Simulation summary

transition-state theory on rev-vdW-DF2//r2SCAN+rVV10 (no better than guessing on published processes) run on bare Mo(110) versus α-cristobalite SiO2(101) with 4.9 NH2 per nm², initial uptake of MoCl5 after the inhibitor aniline (100 Pa; a full layer wherever it stays), P_prec = 10 Pa (remark: this method missed its lab check on sticking probabilities; first steps on ideal surfaces, not a film's selectivity; the slab has a lower form; this approach missed its lab check on selectivity) finished: log10 of the uptake rate on Mo(110) over that on aminated cristobalite (400 °C) = -3.2, log10 of the uptake rate on Mo(110) over that on aminated cristobalite (550 °C) = -2.9